Computed values

SevenNet-l3i5+D3(BJ) (machine-learned potential) run on TiO2-II (Pbcn), -1% uniaxial strain along [001] (remark: without LO-TO splitting) finished: top optical phonon = 792 cm⁻¹ [experimental value: unstrained TiO2 (rutile, P42/mnm): highest zone-centre phonon 826 cm⁻¹ (single crystal, B2g mode)]
LDA run on Ga4Te2SeS (P3m1), P3m1 order with 0% unlike pairs finished: energy relative to the P3m1 order with 25% unlike pairs = 0.055 meV/atom
PBEsol run on RuNiSi2 (P21), -1% uniaxial strain along [001] finished: lowest optical phonon at the zone centre (negative if imaginary) = 143.1 cm⁻¹
PBE+D3(BJ) run on Fe2Sr3O5Br2 (I4/mmm, tetragonal), +2.25% uniaxial strain along [001] finished: net moment = 0.65 μB per atom